Computed values

Calculations on the (11-20) surface of Cr2SbTe (P-6m2) (4.0 Å film) with PBEsol yield a net spin moment of 1.64 Bohr magnetons per atom.